{"formula": "the gas-phase oxidative addition CuCp + NH3 → CuH(NH2)Cp", "xc": "ωB97X-D3(BJ)", "remark": "a species has a lower, rearranged form; a species is a high-lying triplet, not what would really form", "298 K reaction entropy at 1 bar [J/(mol K)]": -99.8, "ZPE contribution to the enthalpy of reaction [kJ/mol]": -11.2}